cubic Au (gold) [Fm-3m, cubic] by DFT-PBEsol -> D_calc 19.24 g cm⁻³, average nearest-neighbour interatomic distance 2.886 angstrom, lattice parameter along the a axis 4.082 angstrom, mean distance between the gold site and the 12 closest atoms 2.886 angstrom [experimental value: density = 19.32 g/cm³ (fcc, 273 K), a = 4.07 Å (face-centered cubic, 293 K, printed as angstrom, possibly old kX scale)]
orthorhombic iron cobalt boride Fe3CoB4 [C222_1, orthorhombic] by DFT-PBEsol -> D_calc 7.218 g cm⁻³, average nearest-neighbour interatomic distance 1.949 angstrom, lattice parameter along the a axis 4.113 angstrom, b-axis lattice constant 14.70 angstrom, c 4.106 angstrom
Sc4AlN5 [C2/m] by DFT-PBEsol -> D_calc 4.311 g cm⁻³, average nearest-neighbour interatomic distance 2.171 angstrom, lattice parameter along the a axis 10.30 angstrom, b-axis lattice constant 3.111 angstrom, c 7.618 angstrom, β (conventional cell) 119.2 deg
hexagonal NbP (niobium phosphide) [P6_3/mmc, hexagonal], started as NiAs type by DFT-PBEsol -> D_calc 6.634 g cm⁻³, average nearest-neighbour interatomic distance 2.523 angstrom, lattice parameter along the a axis 3.270 angstrom, c 6.695 angstrom, shortest interatomic distance involving Nb 2.523 angstrom [experimental value: NbP (tetragonal, I41md): density = 6.5 g/cm³ (298 K)]
Ga3AlP4 [R3m] by DFT-PBEsol -> D_calc 3.701 g cm⁻³, average nearest-neighbour interatomic distance 2.356 angstrom, lattice parameter along the a axis 3.851 angstrom, c 37.73 angstrom, mean distance between the phosphorus site and the 4 closest atoms 2.358 angstrom
monoclinic gallium aluminum nitride GaAlN2 [Cm, monoclinic] by DFT-PBEsol -> D_calc 4.745 g cm⁻³, average nearest-neighbour interatomic distance 1.905 angstrom, lattice parameter along the a axis 11.55 angstrom, b-axis lattice constant 3.147 angstrom, c 7.457 angstrom, β (conventional cell) 105.0 deg
PbSnBi2 [R3m] by PBE+D3(BJ) -> D_calc 7.204 g cm⁻³, average nearest-neighbour interatomic distance 2.959 angstrom, lattice parameter along the a axis 4.569 angstrom, c 28.46 angstrom, average Bi-site bond length (first coordination sphere) 2.991 angstrom
AlB4As5 [Fmm2] by PBE+D3(BJ) -> D_calc 4.599 g cm⁻³, average nearest-neighbour interatomic distance 2.135 angstrom, lattice parameter along the a axis 3.587 angstrom, b-axis lattice constant 28.51 angstrom, c 6.282 angstrom, mean distance between the arsenic site and the 3 closest atoms 2.145 angstrom